Simulation summary

Ba₂RhCu₃Sb₄ (P4̄m2)
functional: r2SCAN
average Bader volume of Ba: 25.8 Å3
average Bader volume of Rh: 22.1 Å3
average Bader volume of Cu: 16.6 Å3
average Bader volume of Sb: 28.2 Å3

CsAg₂Sc₃Se₆ (C2/m)
functional: r2SCAN+rVV10
average Bader volume of Cs: 38.8 Å3
average Bader volume of Ag: 20.8 Å3
average Bader volume of Sc: 10.6 Å3
average Bader volume of Se: 32.6 Å3

CrAl₃ (C2/m)
functional: r2SCAN
average Bader volume of Cr: 15.7 Å3
average Bader volume of Al: 14.5 Å3

Rb₂YGaSi₄O₁₂ (C2/c)
functional: r2SCAN
average Bader volume of Rb: 26.6 Å3
average Bader volume of Y: 12.7 Å3
average Bader volume of Ga: 8.6 Å3
average Bader volume of Si: 2.8 Å3
average Bader volume of O: 17.5 Å3

La3Co2Si4 (C2/m)
functional: r2SCAN
average Bader volume of La: 22.1 Å3
average Bader volume of Co: 15.4 Å3
average Bader volume of Si: 21.0 Å3

K₂OsCdH₆ (P3̄m1)
functional: r2SCAN
average Bader volume of K: 22.7 Å3
average Bader volume of Os: 18.8 Å3
average Bader volume of Cd: 25.1 Å3
average Bader volume of H: 10.7 Å3

Ag2MnSnTe4 (I-42m)
functional: r2SCAN+rVV10
average Bader volume of Ag: 25.1 Å3
average Bader volume of Mn: 17.7 Å3
average Bader volume of Sn: 26.4 Å3
average Bader volume of Te: 41.1 Å3

ScPd4Ga2Al (R-3m)
functional: r2SCAN
average Bader volume of Sc: 10.0 Å3
average Bader volume of Pd: 19.4 Å3
average Bader volume of Ga: 13.6 Å3
average Bader volume of Al: 6.6 Å3